First-principles data

Within DFT-r2SCAN, a Zn atom (bonded to 4 O; 2.99 Å from the defect) at an O vacancy (charge +2; the missing O was bonded to 2 Ga and 1 Zn; nearest metals Zn at 1.8 Å, Ga at 2.1 Å, Ga at 2.6 Å, Zn at 3.0 Å and Ga at 3.3 Å) in amorphous Ga-Zn-O with Ga:Zn = 2:1 (remark: such values missed their lab check; a learned potential made the glass; the sign means little, as η is near 1) is found to have a ⁶⁷Zn NMR quadrupolar coupling parameter C_Q of 20.2 MHz and a quadrupolar asymmetry parameter η_Q of 0.98.

an isolated W adatom on 2 ML of pseudomorphic Pd on Cu(100) was studied in RPBE (remark: not checked against measurements; the adatom is metastable, as it's lower once it enters or rearranges the surface; it may sink or react before it hops; the adatom is partly embedded, or the surface buckles under it; the added element's arrangement is assumed), where its hopping diffusion barrier E_hop along the lowest-barrier direction equals 0.678 eV.

The C-Ti pair (C_N–Ti_Al) in wurtzite AlN (charge -1, spin 1/2, about Cs symmetry, nucleus: Al with 1 C at 1.89 Å and 3 N at 1.90 to 1.91 Å, 3.14 Å from the atom with the most spin, mean of 2 alike) was studied in DD-PBE0 on HSE06 geometries, where its ²⁷Al nuclear quadrupole coupling constant (NQCC) equals -7.76 MHz and its ∫(ρ↑ − ρ↓) dV over the atom's Voronoi cell equals 0.003 electrons.

an W atom dissolved interstitially in amorphous In2O3 (charge +6, Fermi level at mid-gap, mean over cells' lowest sites) was studied in r²SCAN+rVV10 on r²SCAN geometries (remark: not checked against measurements; a learned potential made the glass), where its E_sol vs. bulk W equals -7.89 eV and its solution energy referenced to the isolated W atom equals -16.24 eV.

A Zn atom (bonded to 4 O; 3.68 Å from the defect) at an O vacancy (charge +2; the missing O was bonded to 2 Ga and 2 Zn; nearest metals Ga at 1.7 Å, Zn at 2.1 Å, Ga at 2.5 Å, Zn at 2.7 Å and Ga at 3.1 Å) in low-density amorphous structure of InGaZnO4 at 4.75 grams per cubic centimetre was studied in LAK on r²SCAN geometries (remark: such values missed their lab check; a learned potential made the glass; includes a lasting rearrangement of the glass; the sign means little, as η is near 1), where its ⁶⁷Zn NMR quadrupolar coupling parameter C_Q equals 16.0 MHz.

Within DD-PBE0 on HSE06 geometries, the S-Y pair (S_O–Y_Hf) in m-HfO2 (charge 0, spin 1/2, on the O site with 3 Hf at a mean 2.08 Å, about C1 symmetry, nucleus: Y with 6 O at 2.16 to 2.32 Å and 1 S at 2.90 Å, part of the defect, 2.9 Å from the atom with the most spin) (remark: this charge is never the stable one; the isotropic part lacks core polarization) is found to have a ⁸⁹Y isotropic hyperfine coupling constant of -4.56 MHz and a ⁸⁹Y dipolar hyperfine coupling constant T (A∥ = A_iso + 2T) of -1.65 MHz.

Within DFT-PBEsol, the band of the rock of CH3 bonded to N (mixed with the antisymmetric N-C stretch of CH3 bonded to N; the 3rd highest in wavenumber of 3 such; one mode per cell) at the reacting site after the step SiMe3(NMe2) → SiMe3* + NMe2* on clean β-Si3N4(0001) surface (1.5 nm² cell) (remark: such values missed their lab check in r2SCAN+rVV10; the product may have lower forms) is found to have a vibrational frequency in the harmonic approximation of 1042 1/cm.

Interstitial W in trigonal Te in P3121 was studied in DFT-HSE06 (remark: an unsure finite-size correction; a lower state may be missing; spin-orbit coupling matters here, and is left out; less sure for a partly filled d or f shell; a charge may not be stable; this method missed its lab check), where its transition level (3+/+) above E_v equals 0.15 eV and its transition level (3+/+) below E_c equals 0.47 eV.